DFT results

Compound & Space group & Case & Method & Remark & Result \\
\hline
monoclinic hafnium oxide & P2$_1$/c & Mo incorporated on the Hf sublattice, charge -3, spin 1/2, about C1 symmetry, nucleus: O with 2 Hf at 1.95 to 1.99 Å and 1 Mo at 2.04 Å, 2.04 Å from the atom with the most spin & HSE06 & this charge is never the stable one & ¹⁷O HFC principal value A$_{ii}$ (lowest in magnitude) 2.67 MHz; ¹⁷O A-tensor eigenvalue of intermediate magnitude 7.52 MHz; largest-magnitude principal value of the ¹⁷O hyperfine tensor -18.8 MHz; core spin-polarisation contribution to A$_{iso}$(¹⁷O) 5.22 MHz \\
bare Si(100), with buckled dimers (p(2×2)) & - & C atom (bonded to 2 O and C, and to Si of the surface) of intact adsorbed acetic acid, coverage 0.85 per nm² & HSE06 ΔSCF on r2SCAN+rVV10 geometries & - & C 1s BE (vs. E$_{vac}$ of the adsorbate-free surface, one-point calibration to experiment) 291.72 eV \\
low-density a-InGaZnO$_4$ (ρ = 4.75 g/cm³) & - & Zn atom (bonded to 4 O; 3.23 Å from the defect) at an O vacancy holding one H (charge +1; as H on metal; the missing O was bonded to 1 In and 2 Ga; nearest metals In at 2.0 Å, Ga at 2.7 Å, Ga at 2.9 Å, Zn at 3.2 Å and Zn at 3.3 Å) & r2SCAN & such values missed their lab check; a learned potential made the glass; includes a lasting rearrangement of the glass; the sign means little, as η is near 1 & C_Q(⁶⁷Zn) 28.0 MHz; quadrupolar asymmetry 0.99 \\
CCC(C)O* → CCO* + C2* on Mo(321) & - & - & RPBE//rev-vdW-DF2 & not checked against measurements & reaction energy for separately adsorbed reactants and products -0.56 eV \\
low quartz (silica) & - & complex formed by C incorporated on the O sublattice and C incorporated on the Si sublattice, net charge 0 e & r2SCAN & such values missed their lab check & initial-state O 1s BE shift vs. pristine bulk (one atom at 1.9 Å from the defect center, lower-valued of 2 distinct environments there) 0.40 eV; initial-state chemical shift of the oxygen 1s binding energy, referenced to the perfect lattice, for the atom with the higher value of 2 distinct kinds lying 1.9 Å from the centre of the defect 0.98 eV; ΔE$_B$(O 1s) w.r.t. perfect bulk (initial-state approx., 1 atom, 2.1 Å from defect center) 0.85 eV; ΔE$_B$(O 1s) w.r.t. perfect bulk (initial-state approx., 1 atom, 2.7 Å from defect center) -0.03 eV; ΔE$_B$(O 1s) w.r.t. perfect bulk (initial-state approx., 1 atom, 3.0 Å from defect center) -0.03 eV; ΔE$_B$(O 1s) w.r.t. perfect bulk (initial-state approx., 1 atom, 3.2 Å from defect center) -0.23 eV \\
anatase TiO2 with 3 Sc for Ti and 1 interstitial Sc in 12 formula units & - & lowest arrangement found, stress-free, space group P1, the ideal anatase cell's axes a ≤ b & PBEsol & the same calculation in r2SCAN+rVV10 missed its lab check; the cell is polar, so this may be a frozen ferroelectric's response & soft-mode frequency ω$_s$ in the a direction 289 cm^-1; wavenumber of the soft transverse optical phonon polarised along b 100 cm^-1; soft-mode frequency ω$_s$ in the c direction 319 cm^-1; Δε$_{soft}$/ε$_{ion}$ along a 0.18; proportion of the ionic dielectric response along b arising from the soft phonon 0.36; proportion of the ionic dielectric response along c arising from the soft phonon 0.12 \\
dissociative electron capture by gaseous NbI$_2$ to give NbI⁻ and atomic iodine & - & - & B2GP-PLYP-D3(BJ)//ωB97X-D3(BJ) & not checked against measurements; a ground state's spin is unsure & thermochemical threshold at 0 K 2.48 eV \\
CCHCHCHCC adsorbed on Ru(0001) & - & - & RPBE//rev-vdW-DF2 & the same calculation in rev-vdW-DF2 missed its lab check & formation energy relative to CH$_4$(g) and H$_2$(g) 7.75 eV \\
bare TiN(100) surface & - & reaction [C5H9O2]* + Ru(EtCp)2 → EtCp* + [C5H9O2]Ru(EtCp)* (Ru(EtCp)2 = bis(ethylcyclopentadienyl)ruthenium) at a full inhibitor layer of pivalic acid (bound by tBuCOOH → C5H9O2* + ½ H2; 3.9 per nm²), less one molecule per cell,, 1.78 nm² periodic slab, gas held at 10 Pa & transition-state theory on r2SCAN+rVV10 & not checked against measurements; a lower path may exist; a structure isn't fully relaxed; from a constrained structure, not a true saddle; its electronic state is in doubt; the final products' energy is unknown; with estimated vibrations & log10 of the site-normalised net rate (s⁻¹) at 150 °C, parallel reactions not considered -80.1; log10 of the site-normalised net rate (s⁻¹) at 250 °C, parallel reactions not considered -65.0; log10 of the site-normalised net rate (s⁻¹) at 350 °C, parallel reactions not considered -54.7 \\
reaction AlH(Cp)* → Al(Cp)* + H* on Al-terminated θ-CuAl2(001) & - & - & harmonic transition-state theory on optB88-vdW//rev-vdW-DF2 & the same calculation in rev-vdW-DF2 missed its lab check on barriers & log10 k$_f$(200 °C) in s⁻¹ 10.3; log10 k$_f$(300 °C) in s⁻¹ 10.7; log10 k$_f$(400 °C) in s⁻¹ 11.0; log10 of the reverse rate coefficient in s⁻¹ per surface site at 300 °C, for unit coverages of the reacting species 12.3 \\
wet chemical oxidation of the Ga-As bond in GaAs (cluster model Ga(OH)$_2$(H$_2$O)-AsH$_2$) by aqueous Br$_2$ & - & microsolvated by 3 additional H2O, c(etchant) = 1 mol/L, oxidation in multiple steps & PBE0-D3(BJ)/SMD//B3LYP-D4 & this method missed its lab check; no saddle was found, so a constrained structure stands in for it; includes the metal's uptake of water; the metal may hold too few waters & Gibbs energy of the first transition state relative to the separated reactants (As-Br forms and Br-Br breaks, 25 °C) 3.3 kJ/mol \\
the gas-phase ion-pair formation e⁻ + GeHEt2 → GeEt2⁺ + H⁻ + e⁻ & - & - & CCSD(T)//ωB97X-D3(BJ) & not checked against measurements & thermochemical threshold at 0 K 9.30 eV \\